Relaxed structures from a DFT study of interstitial Ni in Ge4SeS3 (P-1)

They can include metastable forms and reference structures, such as a clean host or a free molecule. Learned potentials proposed many of the starting structures, and made any amorphous part.

A periodic cell (Ge32NiS24Se8, charge -1, atomic moments summing to 0.6 μB), relaxed in r2SCAN+rVV10 with forces of up to 0.25 eV/Å left:
65
Lattice="2.3529 -11.3034 -0.0003 -11.5463 -0.0593 -0.0006 -3.515 2.8268 -10.6645" pbc="T T T"
Ni -9.594 -2.77 -10.627
Ge -10.189 -4.802 -9.493
Ge -7.712 -1.817 -9.517
Ge -12.589 -7.458 -9.42
Ge -6.848 -7.427 -9.411
Ge -13.633 -1.906 -9.353
Ge -5.659 1.022 -9.357
Ge -4.469 -4.595 -9.342
Ge -11.333 0.861 -9.294
S -9.192 -7.858 -9.077
S -3.419 -7.851 -9.104
S -12.64 -5.057 -9.103
S -6.866 -5.017 -9.068
S -10.839 -1.9 -9.093
S -13.748 0.528 -9.085
S -8.035 0.608 -9.097
S -4.605 -2.215 -9.047
S -9.781 -4.967 -7.095
S -3.958 -5.043 -6.996
Se -7.6 -2.152 -6.979
S -5.116 0.602 -6.991
Se -6.304 -7.821 -6.942
Se -0.538 -7.798 -6.932
S -10.905 0.644 -6.903
Ge -9.584 -7.384 -6.76
Se -1.802 -2.142 -6.817
Ge -3.796 -7.441 -6.739
Ge -7.409 -4.655 -6.707
Ge -1.572 -4.663 -6.704
Ge -10.765 -1.818 -6.716
Ge -5.031 -1.817 -6.704
Ge -8.519 0.955 -6.714
Ge -2.727 0.959 -6.739
Ge -1.89 -6.774 -3.961
Ge -11.157 -3.883 -3.982
Ge -5.355 -3.865 -3.982
Ge -8.887 -1.066 -3.974
Ge -3.122 -1.093 -3.963
Ge -4.107 -9.553 -3.945
Ge -9.93 -9.546 -3.942
Ge -7.719 -6.752 -3.948
Se -5.183 -6.404 -3.83
Se -10.951 -6.413 -3.704
S -8.769 -3.477 -3.711
S -2.987 -3.494 -3.663
Se -12.137 -0.772 -3.702
Se -6.356 -0.755 -3.654
S -1.751 -9.166 -3.613
S -7.56 -9.14 -3.633
S -4.64 -9.152 -1.554
S 1.172 -9.16 -1.56
S -2.349 -6.31 -1.568
S -0.044 -3.512 -1.584
S -9.275 -0.689 -1.583
S -8.041 -6.259 -1.543
S -5.865 -3.611 -1.55
S -3.473 -0.703 -1.55
Ge -4.672 -6.772 -1.393
Ge -8.305 -3.832 -1.355
Ge -7.046 -9.584 -1.262
Ge -2.454 -3.867 -1.28
Ge -1.218 -9.592 -1.231
Ge -10.436 -6.793 -1.16
Ge -11.646 -1.154 -1.203
Ge -5.839 -1.156 -1.112

A periodic cell (Ge72NiS54Se18, charge -1, atomic moments summing to 0.6 μB), relaxed in r2SCAN+rVV10:
145
Lattice="6.8548 8.5378 -10.6638 6.9353 8.5062 10.6651 10.3842 -8.4173 -10.6642" pbc="T T T"
Ge 14.548 1.193 -17.376
Ge 14.214 -0.865 -14.605
Ge 16.424 1.922 -14.609
Ge 13.069 4.759 -14.636
Ge 18.799 4.86 -14.62
Se 14.37 -3.399 -14.404
Se 13.205 2.24 -14.387
Se 18.924 2.327 -14.412
S 16.584 -0.493 -14.347
S 15.44 5.126 -14.326
S 21.171 5.201 -14.329
S 12.579 5.081 -12.271
S 18.329 5.135 -12.252
S 11.448 -3.386 -12.244
S 13.786 -0.577 -12.237
S 10.29 2.261 -12.247
S 16.055 2.297 -12.235
Ge 11.366 -0.949 -11.987
Ge 10.187 4.677 -11.985
Ge 15.944 4.718 -11.964
Ge 13.691 1.839 -11.901
Ge 12.519 7.501 -11.932
Ge 18.284 7.549 -11.905
Ge 10.479 -7.325 -9.428
Ge 12.813 -4.52 -9.367
Ge 9.288 -1.667 -9.444
Ge 15.09 -1.665 -9.421
Ge 11.625 1.137 -9.379
Ge 17.409 1.173 -9.375
Ge 8.125 3.976 -9.437
Ge 13.893 3.978 -9.447
Ge 19.666 4.047 -9.434
Ge 10.456 6.773 -9.374
Ge 16.241 6.843 -9.386
Ge 22.004 6.858 -9.359
S 10.43 -4.914 -9.056
S 12.717 -2.112 -9.071
S 9.241 0.75 -9.065
S 15.023 0.753 -9.068
S 11.521 3.556 -9.095
S 17.294 3.597 -9.098
S 8.083 6.394 -9.06
S 13.853 6.407 -9.123
S 19.616 6.47 -9.068
S 10.356 9.214 -9.09
S 16.102 9.257 -9.073
S 21.91 9.284 -9.072
S 7.549 -4.943 -7.016
S 6.373 0.711 -7.027
S 12.155 0.72 -7.014
Se 14.386 3.606 -6.96
S 5.195 6.356 -7.002
S 11.014 6.371 -7.018
S 16.75 6.41 -7.032
Se 9.782 -2.061 -6.944
Se 8.606 3.594 -6.943
Se 20.151 3.658 -6.947
Se 7.444 9.226 -6.91
Se 13.198 9.224 -6.935
Se 18.969 9.313 -6.941
Ge 13.404 6.685 -6.768
Ge 9.902 9.631 -6.784
Ge 9.912 -4.584 -6.695
Ge 6.519 -1.694 -6.735
Ge 12.29 -1.678 -6.71
Ge 8.738 1.066 -6.7
Ge 14.524 1.083 -6.704
Ge 5.344 3.946 -6.734
Ge 11.122 3.946 -6.708
Ge 16.893 4.008 -6.729
Ge 7.576 6.683 -6.671
Ge 19.117 6.785 -6.702
Ge 15.74 9.674 -6.675
Ni 11.287 8.631 -5.175
Ge 9.411 7.66 -4.147
Ge 11.758 10.636 -4.084
Ge 8.446 -1.002 -3.956
Ge 5.043 1.885 -3.978
Ge 10.856 1.927 -3.965
Ge 16.568 1.951 -3.959
Ge 7.298 4.654 -3.966
Ge 15.307 7.644 -3.96
Ge 14.23 13.22 -3.974
Ge 14.176 -0.924 -3.914
Ge 18.79 4.722 -3.939
Ge 12.963 4.757 -3.937
Ge 17.631 10.312 -3.939
Se 5.179 -0.645 -3.75
Se 9.783 5.1 -3.771
Se 15.5 5.104 -3.776
S 12.538 7.506 -3.836
Se 14.332 10.714 -3.755
Se 10.951 -0.613 -3.737
Se 16.705 -0.576 -3.732
S 7.413 2.242 -3.675
S 18.947 2.309 -3.668
S 16.604 13.61 -3.666
S 13.205 2.235 -3.644
S 17.821 7.942 -3.64
S 9.181 7.921 -1.729
S 11.427 10.721 -1.681
S 2.262 -0.623 -1.583
S 8.037 -0.593 -1.587
S 4.546 2.198 -1.613
S 10.316 2.247 -1.609
S 16.086 2.281 -1.599
S 6.868 5.067 -1.606
S 14.972 7.903 -1.56
S 13.725 13.554 -1.614
S 13.81 -0.576 -1.548
S 12.641 5.041 -1.543
Ge 12.526 7.519 -1.484
Ge 2.153 1.804 -1.328
Ge 7.938 1.833 -1.324
Ge 13.689 1.864 -1.319
Ge 4.493 4.623 -1.265
Ge 10.26 4.677 -1.284
Ge 15.995 4.706 -1.298
Ge 6.791 7.497 -1.345
Ge 9.076 10.3 -1.283
Ge 14.85 10.314 -1.269
Ge 11.334 13.143 -1.32
Ge 13.676 15.971 -1.256
Ge 5.881 1.119 1.226
Ge 11.617 1.172 1.234
Ge 10.472 6.815 1.218
Ge 8.217 3.939 1.284
Ge 13.95 3.987 1.282
Ge 12.792 9.626 1.273
S 5.83 3.52 1.583
S 11.563 3.589 1.601
S 8.1 6.366 1.554
S 13.85 6.408 1.567
S 10.398 9.238 1.58
S 12.683 12.049 1.556
S 2.978 3.452 3.68
S 8.714 3.534 3.656
Se 5.19 6.363 3.734
Se 10.944 6.427 3.713
S 7.542 9.174 3.65
Ge 7.703 6.768 3.931
Ge 9.91 9.548 3.947
Ge 5.357 3.837 3.973
Ge 11.087 3.901 3.969
Ge 9.598 7.474 6.716

A periodic cell (Ge72NiS54Se18, charge +3, atomic moments summing to 0.9 μB), relaxed in r2SCAN+rVV10:
145
Lattice="6.8548 8.5378 -10.6638 6.9353 8.5062 10.6651 10.3842 -8.4173 -10.6642" pbc="T T T"
Se 17.843 0.86 -17.666
Ge 14.616 1.128 -17.385
Ge 14.269 -0.944 -14.656
Ge 16.473 1.87 -14.585
Ge 13.105 4.736 -14.611
Ge 18.871 4.765 -14.599
Se 13.225 2.203 -14.38
S 16.607 -0.532 -14.303
S 15.47 5.107 -14.292
S 21.237 5.145 -14.309
S 11.65 -3.541 -12.351
S 12.607 5.045 -12.252
S 13.725 -0.624 -12.241
S 10.298 2.218 -12.22
S 16.057 2.257 -12.22
S 18.38 5.082 -12.236
Ge 11.451 -1.147 -12.075
Ge 10.218 4.65 -11.955
Ge 13.686 1.849 -11.897
Ge 15.985 4.688 -11.94
Ge 12.546 7.464 -11.887
Ge 18.324 7.506 -11.881
Ni 10.711 -2.798 -10.398
Ge 10.474 -7.328 -9.504
Ge 15.061 -1.626 -9.518
Ge 19.667 4.035 -9.454
Ge 11.663 1.082 -9.352
Ge 17.422 1.143 -9.388
Ge 8.122 3.989 -9.446
Ge 13.937 3.976 -9.422
Ge 10.482 6.767 -9.374
Ge 16.253 6.805 -9.373
Ge 22.033 6.827 -9.377
Ge 12.971 -4.642 -9.255
S 12.633 -2.224 -9.057
Ge 9.22 -1.61 -9.109
S 15.019 0.758 -9.074
S 11.561 3.486 -9.096
S 17.319 3.576 -9.11
S 8.088 6.398 -9.071
S 13.869 6.39 -9.067
S 19.634 6.43 -9.07
S 10.396 9.185 -9.084
S 16.172 9.226 -9.09
S 21.923 9.263 -9.099
S 10.542 -4.817 -9.045
S 9.239 0.7 -9.03
S 7.62 -4.993 -7.005
Se 15.53 -2.063 -7.021
S 6.357 0.711 -6.983
S 12.181 0.678 -7.005
Se 8.639 3.585 -6.951
S 5.225 6.349 -7.014
S 11.012 6.327 -7.021
S 16.773 6.38 -7.006
Se 14.419 3.581 -6.925
Se 13.24 9.244 -6.936
Se 19.024 9.269 -6.918
Se 9.773 -2.065 -6.767
Ge 16.912 3.977 -6.767
Ge 12.301 -1.702 -6.652
Ge 14.559 1.047 -6.694
Ge 5.439 3.948 -6.703
Ge 11.156 3.932 -6.725
Ge 13.372 6.717 -6.701
Ge 7.584 6.752 -6.707
Ge 19.133 6.758 -6.727
Ge 9.986 9.547 -6.711
Ge 15.758 9.633 -6.726
Ge 9.958 -4.606 -6.642
Ge 6.477 -1.681 -6.624
Ge 8.708 1.088 -6.609
Ge 19.12 4.435 -4.572
Ge 5.097 1.834 -3.969
Ge 16.666 1.899 -4.013
Ge 7.333 4.609 -3.96
Ge 9.65 7.522 -3.965
Ge 14.271 13.227 -3.964
Ge 8.458 -1.019 -3.887
Ge 14.225 -0.989 -3.924
Ge 10.85 1.881 -3.947
Ge 13.066 4.65 -3.937
Ge 15.387 7.611 -3.94
Ge 11.865 10.316 -3.943
Ge 17.648 10.365 -3.9
Se 4.137 4.963 -3.776
Se 5.208 -0.69 -3.726
Se 10.975 -0.643 -3.698
Se 16.732 -0.604 -3.718
S 7.462 2.206 -3.661
Se 9.836 5.006 -3.707
Se 15.59 5.083 -3.708
S 12.011 7.908 -3.661
Se 8.602 10.655 -3.721
Se 14.378 10.702 -3.738
S 16.644 13.544 -3.65
S 13.229 2.251 -3.646
S 17.766 7.929 -3.602
S 2.302 -0.67 -1.587
S 13.842 -0.564 -1.561
S 4.603 2.152 -1.607
S 10.37 2.195 -1.586
S 16.159 2.272 -1.589
S 6.907 5.019 -1.595
S 12.686 5.075 -1.587
S 9.158 7.852 -1.593
S 14.892 7.918 -1.609
S 11.471 10.717 -1.577
S 13.766 13.541 -1.59
S 8.066 -0.623 -1.536
Ge 2.219 1.766 -1.357
Ge 16.221 4.604 -1.385
Ge 7.976 1.804 -1.288
Ge 13.72 1.853 -1.296
Ge 4.534 4.557 -1.263
Ge 6.787 7.426 -1.29
Ge 12.521 7.496 -1.317
Ge 14.846 10.326 -1.26
Ge 11.377 13.141 -1.302
Ge 10.313 4.61 -1.227
Ge 9.099 10.27 -1.248
Ge 13.731 15.947 -1.232
Ge 5.914 1.08 1.243
Ge 11.689 1.111 1.248
Ge 10.445 6.806 1.2
Ge 8.232 3.913 1.282
Ge 14.047 3.937 1.318
Ge 12.781 9.626 1.302
S 8.086 6.339 1.549
S 5.851 3.499 1.596
S 11.681 3.544 1.598
S 13.907 6.388 1.618
S 10.395 9.223 1.601
S 12.684 12.046 1.59
S 8.781 3.498 3.636
S 7.54 9.145 3.64
S 3.037 3.422 3.738
Se 10.943 6.386 3.699
Se 9.836 12.002 3.757
Ge 7.651 6.745 3.909
Ge 5.401 3.841 3.967
Ge 11.132 3.869 3.97
Ge 9.917 9.441 3.973
Ge 9.637 7.416 6.716
S 8.666 10.565 6.903

A periodic cell (Ge72NiS54Se18, charge +2, atomic moments summing to 1.7 μB), relaxed in r2SCAN+rVV10:
145
Lattice="6.8548 8.5378 -10.6638 6.9353 8.5062 10.6651 10.3842 -8.4173 -10.6642" pbc="T T T"
Se 17.831 0.866 -17.661
Ge 14.599 1.153 -17.38
Ge 14.273 -0.934 -14.654
Ge 16.483 1.864 -14.599
Ge 13.094 4.738 -14.602
Ge 18.863 4.766 -14.594
Se 13.228 2.2 -14.386
S 16.619 -0.537 -14.317
S 15.464 5.102 -14.297
S 21.236 5.141 -14.316
S 11.632 -3.529 -12.416
S 13.742 -0.629 -12.25
S 10.312 2.201 -12.23
S 16.071 2.249 -12.234
S 12.602 5.037 -12.235
S 18.375 5.081 -12.231
Ge 11.439 -1.121 -12.088
Ge 13.695 1.832 -11.903
Ge 10.213 4.635 -11.948
Ge 15.978 4.68 -11.942
Ge 12.546 7.457 -11.885
Ge 18.323 7.503 -11.882
Ni 10.72 -2.807 -10.38
Ge 10.47 -7.328 -9.501
Ge 15.072 -1.629 -9.498
Ge 17.421 1.158 -9.381
Ge 8.114 3.996 -9.439
Ge 13.923 3.988 -9.419
Ge 19.668 4.04 -9.43
Ge 10.479 6.777 -9.368
Ge 16.248 6.817 -9.368
Ge 22.025 6.843 -9.378
Ge 12.975 -4.634 -9.256
Ge 11.656 1.105 -9.346
S 10.541 -4.821 -9.062
S 12.641 -2.214 -9.062
Ge 9.201 -1.589 -9.133
S 15.016 0.762 -9.091
S 11.543 3.511 -9.08
S 17.305 3.587 -9.096
S 8.081 6.407 -9.084
S 13.86 6.401 -9.072
S 19.63 6.445 -9.08
S 10.385 9.197 -9.076
S 16.153 9.241 -9.075
S 21.91 9.282 -9.099
S 9.23 0.735 -9.022
S 7.603 -4.972 -6.997
Se 15.519 -2.055 -6.995
S 6.345 0.729 -6.973
S 12.174 0.693 -6.995
S 11.002 6.343 -7.01
S 5.215 6.365 -7.014
S 16.767 6.392 -7.004
Se 8.621 3.608 -6.94
Se 14.406 3.591 -6.924
Se 13.23 9.253 -6.931
Se 19.015 9.277 -6.922
Se 9.751 -2.039 -6.768
Ge 9.947 -4.584 -6.655
Ge 14.555 1.054 -6.707
Ge 5.399 3.961 -6.698
Ge 11.138 3.95 -6.709
Ge 16.904 3.99 -6.745
Ge 13.368 6.722 -6.705
Ge 7.58 6.753 -6.718
Ge 19.135 6.757 -6.725
Ge 9.971 9.559 -6.7
Ge 15.743 9.645 -6.71
Ge 6.461 -1.666 -6.621
Ge 12.283 -1.687 -6.649
Ge 8.706 1.102 -6.619
Ge 19.061 4.478 -4.384
Ge 5.09 1.835 -3.967
Ge 16.647 1.897 -4.007
Ge 7.336 4.608 -3.966
Ge 9.65 7.524 -3.953
Ge 8.46 -1.025 -3.9
Ge 14.232 -0.995 -3.939
Ge 10.839 1.883 -3.939
Ge 13.052 4.649 -3.94
Ge 15.377 7.607 -3.934
Ge 11.876 10.308 -3.949
Ge 17.652 10.35 -3.922
Ge 14.265 13.221 -3.95
Se 4.141 4.954 -3.796
Se 5.213 -0.691 -3.725
Se 10.977 -0.644 -3.702
S 7.459 2.206 -3.659
S 13.219 2.249 -3.655
Se 9.843 4.999 -3.72
Se 15.582 5.069 -3.742
S 12.017 7.905 -3.663
Se 8.609 10.652 -3.723
Se 14.386 10.696 -3.733
S 17.77 7.921 -3.645
S 16.641 13.542 -3.644
S 2.306 -0.676 -1.593
S 13.847 -0.574 -1.575
S 4.593 2.15 -1.6
S 10.363 2.197 -1.572
S 16.151 2.257 -1.598
S 6.902 5.014 -1.596
S 12.692 5.067 -1.576
S 9.156 7.851 -1.577
S 14.905 7.899 -1.582
S 11.477 10.71 -1.582
S 13.756 13.536 -1.576
S 8.068 -0.63 -1.543
Ge 2.209 1.759 -1.356
Ge 16.172 4.61 -1.388
Ge 7.97 1.798 -1.286
Ge 13.721 1.844 -1.303
Ge 4.521 4.558 -1.278
Ge 6.782 7.424 -1.296
Ge 12.525 7.491 -1.311
Ge 14.854 10.308 -1.253
Ge 11.364 13.135 -1.3
Ge 10.31 4.612 -1.227
Ge 9.1 10.268 -1.241
Ge 13.729 15.943 -1.236
Ge 5.909 1.092 1.247
Ge 11.676 1.132 1.249
Ge 10.447 6.814 1.225
Ge 8.229 3.928 1.292
Ge 14.024 3.962 1.319
Ge 12.782 9.637 1.309
S 5.847 3.511 1.588
S 11.653 3.56 1.591
S 8.08 6.352 1.574
S 13.868 6.412 1.637
S 10.396 9.231 1.598
S 12.672 12.059 1.592
S 3.028 3.432 3.741
S 8.763 3.508 3.651
Se 10.925 6.398 3.726
S 7.53 9.163 3.65
Se 9.805 12.033 3.763
Ge 7.642 6.763 3.939
Ge 5.399 3.843 3.965
Ge 11.124 3.871 3.962
Ge 9.912 9.476 3.973
Ge 9.645 7.406 6.706
Se 6.355 7.807 6.94
S 8.661 10.567 6.912

A periodic cell (Ge72NiS54Se18), relaxed in r2SCAN+rVV10:
145
Lattice="6.8548 8.5378 -10.6638 6.9353 8.5062 10.6651 10.3842 -8.4173 -10.6642" pbc="T T T"
Se 17.812 0.818 -17.61
Ge 14.545 1.173 -17.382
Ge 14.23 -0.885 -14.629
Ge 16.471 1.886 -14.621
Ge 13.084 4.743 -14.625
Ge 18.843 4.789 -14.63
Se 14.393 -3.429 -14.452
Se 13.219 2.215 -14.371
Se 18.985 2.259 -14.409
S 16.59 -0.522 -14.324
S 15.449 5.108 -14.313
S 21.215 5.148 -14.336
S 10.298 2.251 -12.265
S 12.578 5.069 -12.254
S 18.354 5.099 -12.257
S 11.504 -3.347 -12.241
S 13.702 -0.631 -12.243
S 16.078 2.27 -12.245
Ge 11.283 -0.918 -12.026
Ge 10.189 4.669 -11.96
Ge 15.968 4.696 -11.953
Ge 13.709 1.83 -11.857
Ge 12.532 7.477 -11.884
Ge 18.295 7.513 -11.904
Ni 13.504 -2.692 -10.611
Ge 12.839 -4.683 -9.489
Ge 15.313 -1.648 -9.535
Ge 10.453 -7.321 -9.429
Ge 9.378 -1.741 -9.373
Ge 17.4 1.198 -9.369
Ge 8.147 3.967 -9.416
Ge 13.872 4.012 -9.417
Ge 19.676 4.037 -9.427
Ge 16.218 6.833 -9.366
Ge 22 6.855 -9.37
Ge 11.719 1.061 -9.319
Ge 10.471 6.782 -9.343
S 10.411 -4.912 -9.109
S 12.272 -1.791 -9.123
S 9.317 0.685 -9.087
S 15.029 0.766 -9.102
S 11.528 3.585 -9.063
S 17.303 3.611 -9.082
S 8.078 6.383 -9.076
S 13.834 6.432 -9.069
S 19.614 6.453 -9.079
S 10.36 9.211 -9.093
S 16.109 9.257 -9.077
S 21.879 9.273 -9.083
S 7.558 -4.971 -7.003
Se 15.504 -2.042 -7.023
S 6.411 0.682 -7.005
S 5.205 6.333 -7.016
S 10.961 6.401 -6.983
S 16.74 6.412 -7.007
Se 9.739 -2.076 -6.865
S 12.16 0.764 -6.938
Se 8.626 3.562 -6.933
Se 14.396 3.613 -6.938
Se 13.204 9.266 -6.92
Se 18.972 9.3 -6.934
Ge 12.302 -1.687 -6.763
Ge 9.933 -4.602 -6.728
Ge 6.513 -1.729 -6.717
Ge 8.793 1.027 -6.733
Ge 14.538 1.083 -6.72
Ge 5.36 3.928 -6.739
Ge 11.135 3.982 -6.726
Ge 16.89 4.012 -6.718
Ge 7.576 6.706 -6.718
Ge 13.335 6.741 -6.7
Ge 19.11 6.775 -6.718
Ge 9.929 9.668 -6.74
Ge 15.712 9.655 -6.707
Ge 8.451 -1.027 -3.955
Ge 14.212 -0.986 -3.96
Ge 5.046 1.868 -3.97
Ge 10.821 1.893 -3.964
Ge 16.565 1.935 -3.966
Ge 7.278 4.628 -3.97
Ge 13.055 4.654 -3.953
Ge 18.8 4.701 -3.96
Ge 9.624 7.555 -3.958
Ge 15.372 7.577 -3.979
Ge 11.864 10.318 -3.955
Ge 17.639 10.378 -3.97
Ge 14.229 13.238 -3.962
Se 5.172 -0.644 -3.704
Se 10.957 -0.634 -3.724
Se 16.722 -0.594 -3.746
S 13.191 2.256 -3.655
S 18.937 2.312 -3.656
Se 9.769 5.024 -3.715
Se 15.564 5.054 -3.711
S 11.994 7.911 -3.66
S 17.751 7.963 -3.711
Se 14.375 10.71 -3.73
S 16.6 13.609 -3.655
S 7.408 2.234 -3.648
S 2.251 -0.63 -1.576
S 8.048 -0.616 -1.58
S 13.812 -0.584 -1.589
S 4.515 2.226 -1.573
S 10.324 2.208 -1.589
S 16.09 2.235 -1.59
S 6.82 5.059 -1.573
S 12.634 5.069 -1.583
S 9.135 7.873 -1.588
S 14.91 7.894 -1.609
S 11.462 10.725 -1.588
S 13.733 13.545 -1.595
Ge 4.518 4.579 -1.384
Ge 2.111 1.788 -1.287
Ge 7.944 1.801 -1.284
Ge 13.697 1.837 -1.292
Ge 6.742 7.501 -1.295
Ge 12.526 7.494 -1.301
Ge 9.087 10.294 -1.251
Ge 11.345 13.148 -1.309
Ge 13.664 15.96 -1.251
Ge 10.268 4.624 -1.227
Ge 16.034 4.649 -1.199
Ge 14.864 10.307 -1.243
Ge 11.63 1.158 1.243
Ge 5.889 1.097 1.257
Ge 8.224 3.926 1.316
Ge 13.952 3.993 1.315
Ge 10.491 6.786 1.274
Ge 12.816 9.602 1.306
S 5.845 3.51 1.581
S 11.565 3.568 1.599
S 8.107 6.354 1.578
S 13.836 6.383 1.611
S 10.425 9.208 1.59
S 12.702 12.031 1.573
S 2.941 3.538 3.562
S 7.544 9.173 3.648
S 8.718 3.52 3.674
Se 9.783 12.06 3.722
Se 10.91 6.419 3.767
Ge 5.3 3.868 3.932
Ge 7.646 6.77 3.938
Ge 9.918 9.53 3.947
Ge 11.085 3.893 3.973
Ge 9.598 7.472 6.72

A periodic cell (Ge72NiS54Se18, charge -2), relaxed in r2SCAN+rVV10:
145
Lattice="6.8548 8.5378 -10.6638 6.9353 8.5062 10.6651 10.3842 -8.4173 -10.6642" pbc="T T T"
Ge 14.535 1.181 -17.381
Ge 14.232 -0.918 -14.618
Ge 16.47 1.877 -14.62
Ge 13.05 4.782 -14.609
Ge 18.886 4.811 -14.615
Se 14.384 -3.442 -14.396
Se 13.192 2.245 -14.397
Se 18.979 2.271 -14.399
S 16.604 -0.53 -14.327
S 15.427 5.127 -14.328
S 21.25 5.169 -14.28
S 11.417 -3.386 -12.262
S 13.732 -0.576 -12.258
S 16.061 2.286 -12.257
S 12.55 5.104 -12.254
S 18.349 5.121 -12.261
S 10.256 2.289 -12.248
Ge 11.335 -0.966 -11.985
Ge 10.15 4.731 -11.989
Ge 15.963 4.718 -11.979
Ge 13.685 1.842 -11.922
Ge 18.285 7.555 -11.933
Ge 19.684 4.086 -9.453
Ge 22.145 6.951 -9.485
Ge 10.453 -7.363 -9.365
Ge 12.801 -4.528 -9.402
Ge 9.316 -1.694 -9.421
Ge 15.079 -1.65 -9.435
Ge 11.638 1.135 -9.379
Ge 17.414 1.19 -9.374
Ge 8.193 3.876 -9.389
Ge 13.904 4.021 -9.442
Ge 10.505 6.788 -9.401
Ge 16.251 6.839 -9.375
S 10.411 -4.886 -9.072
S 12.704 -2.085 -9.103
S 9.258 0.722 -9.066
S 15.025 0.776 -9.093
S 11.531 3.561 -9.081
S 17.299 3.61 -9.102
S 8.127 6.279 -9.053
S 13.855 6.429 -9.077
S 19.611 6.475 -9.131
S 10.346 9.211 -9.079
S 16.124 9.26 -9.088
S 21.874 9.334 -9.084
S 7.558 -4.947 -7
S 6.405 0.661 -7.002
S 12.162 0.72 -7.023
Se 14.388 3.622 -6.955
Se 20.161 3.667 -6.953
S 5.244 6.356 -7.049
S 10.988 6.369 -7.026
S 16.753 6.425 -7.02
Se 13.198 9.281 -6.956
Se 9.797 -2.072 -6.933
Se 15.557 -2.02 -6.935
Se 8.64 3.532 -6.907
Se 7.444 9.191 -6.896
Se 18.969 9.298 -6.939
Ge 19.147 6.759 -6.779
Ge 9.942 -4.6 -6.72
Ge 6.531 -1.737 -6.717
Ge 12.313 -1.689 -6.736
Ge 8.78 1.003 -6.687
Ge 14.533 1.092 -6.725
Ge 5.349 3.956 -6.711
Ge 11.142 3.966 -6.716
Ge 16.896 4.021 -6.738
Ge 7.556 6.658 -6.655
Ge 13.357 6.755 -6.715
Ge 9.959 9.614 -6.714
Ge 15.703 9.673 -6.721
Ge 16.514 1.969 -4.098
Ge 10.769 1.908 -3.998
Ge 7.306 4.63 -3.97
Ge 13.018 4.701 -4.007
Ge 9.637 7.561 -3.986
Ge 15.381 7.651 -3.987
Ge 8.454 -0.997 -3.949
Ge 14.253 -0.976 -3.927
Ge 5.121 1.903 -3.915
Ge 18.803 4.704 -3.947
Ge 11.85 10.324 -3.941
Ge 17.607 10.387 -3.934
Se 5.279 -0.652 -3.808
Se 10.971 -0.617 -3.764
Se 9.805 5.039 -3.762
Se 15.529 5.12 -3.807
Se 14.35 10.748 -3.771
Ge 14.18 13.322 -3.836
Se 16.754 -0.521 -3.725
S 7.521 2.227 -3.727
S 13.139 2.293 -3.745
S 18.861 2.301 -3.671
S 12.007 7.906 -3.706
S 17.758 7.983 -3.671
S 16.587 13.618 -3.665
S 15.918 2.38 -1.71
S 2.612 -0.663 -1.555
S 8.064 -0.581 -1.604
S 13.784 -0.502 -1.596
S 4.794 2.173 -1.593
S 10.344 2.226 -1.626
S 6.913 5.06 -1.605
S 12.652 5.071 -1.629
S 9.14 7.853 -1.614
S 14.891 7.93 -1.63
S 11.44 10.627 -1.579
S 13.781 13.327 -1.461
Ge 7.912 1.839 -1.351
Ge 13.585 1.934 -1.383
Ge 5.635 -0.993 -1.309
Ge 1.854 1.669 -1.322
Ge 4.555 4.483 -1.255
Ge 10.283 4.624 -1.274
Ge 15.942 4.765 -1.319
Ge 6.759 7.455 -1.316
Ge 12.527 7.507 -1.343
Ge 9.09 10.262 -1.254
Ge 14.799 10.395 -1.266
Ge 11.451 13.116 -1.225
Ni 13.635 14.988 0.009
Ge 5.856 1.142 1.203
Ge 11.642 1.152 1.238
Ge 10.463 6.807 1.241
Ge 8.194 3.96 1.289
Ge 13.98 3.955 1.303
Ge 12.812 9.582 1.312
S 5.81 3.56 1.594
S 11.586 3.572 1.585
S 8.089 6.382 1.581
S 13.874 6.378 1.577
S 10.412 9.216 1.597
S 12.725 11.982 1.606
S 8.712 3.541 3.646
S 2.953 3.479 3.654
Se 10.948 6.413 3.728
S 7.537 9.195 3.655
Ge 5.313 3.862 3.971
Ge 11.081 3.889 3.952
Ge 7.681 6.788 3.963
Ge 9.914 9.559 3.963
Ge 9.677 7.505 6.772
Ge 7.075 8.274 9.394
